DFT results

With r2SCAN+SOC, we obtain for NNb3 [No. 62] a density of states within about 0.4 eV of the Fermi energy of 0.476 states/eV per atom. With DFT-r2SCAN, we obtain for a neutral Ge-on-Ag antisite in Y2AgGe2 [P4/mbm] (30-atom cell, from the pure elements) (remark: doubtful) an energy of formation of 0.05 eV. With DFT-PBEsol, we obtain for a neutral V_Mo center (site 1 of 2) in a sheet of Mo2S6Ta (pure-element reservoirs, 27-atom supercell) an energy of formation of 6.75 eV. Calculations on a Ga_Ta center in α-CTa2 (16.7% Ga doping) with DFT-r2SCAN yield an a of 3.096 Å, a unit-cell edge length c of 4.943 Å, an average distance from the impurity site to the 3 nearest atoms of 2.386 Å and a per-atom volume change ΔV/V0 of -0.951 %. Calculations on Ti4SiN2 [Cmcm] with BEEF-vdW yield a density of states within about 0.4 eV of the Fermi energy of 0.529 states/eV per atom. Calculations on a Cu_Au center in AuGeLa2 [No. 123] (substitution level 1/8) with DFT-HSE06 yield a density of states within about 0.4 eV of the Fermi energy of 0.654 states/eV per atom. Calculations on an Au_Mg center in F6MgTi [No. 225] (substitution level 1/8) with r2SCAN+D3(BJ)-ATM yield a total spin magnetic moment of the cell of 1 Bohr magnetons and a maximum atom-resolved spin moment of 0.658 Bohr magnetons. With DFT-HSE06, we obtain for a neutral V_Te center (4-fold site) in CdCsLaTe3 [No. 63] (36-atom simulation cell) a calculated widest DOS gap near the Fermi level EF of 2.044 eV and a calculated occupied-unoccupied gap of 2.044 eV.